Computed values

r2SCAN+rVV10 predicts that the etch step (*Si)3SiH + H2O(g) + H2O(g) → (*Si)3Si(OH) + H2(g) + H2O(g) (H2O replacing H, with a second H2O as the proton's relay) on Si(111), with one H on each top Si atom (1.15 nm² cell) (remark: this method missed its lab check on barriers) has an energy barrier from the adsorbed state of 1.13 eV, a transition-state energy relative to the separated reactants of 0.63 eV, a reverse barrier from the adsorbed products of 1.55 eV and a maximum energy climb along the path through desorption, from any state to a later one of 1.13 eV.
DFT (r2SCAN) predicts that F on O's site next to a vacancy of O in rutile GeO2 [P42/mnm] (charge +1) has an O Bader charge (one atom, 5.0 Å from the defect center) of -1.30 e and an O Bader charge (one atom, 5.2 Å from the defect center) of -1.31 e.
r2SCAN+rVV10 gives RuO4 adsorbed on bare Mo(110) (coverage 0.89 per nm², intact) (remark: partly dissociated, with a bond stretched by over 18%; at best metastable, as a reacted form is lower in r2SCAN+rVV10) a net Bader charge of the adsorbate of -2.58 e and a work function shift upon adsorption of 0.23 eV.
hybrid DFT (HSE06) gives ZrCu2Zn [Fm-3m] (r2SCAN-optimized geometry) a Fermi velocity averaged over the Fermi surface of 6.96 ×10⁵ m/s.